HSE predicts that Sr3Ga2As4 [C2/c] has a theoretical direct band gap of 1.46 eV, a theoretical band gap including spin-orbit coupling of 1.31 eV, a density of 4.77 g/cc and an energy above the convex hull of competing phases of -6 meV/atom. Experimentally, Sr3Ga2As4 (C2/c) has a density of 4.847 g/cm³ (single crystal, 200 K, calculated from X-ray cell).

HSE predicts that monoclinic CrLi4O6Pd [C2, #5] has a theoretical direct band gap of 2.44 eV.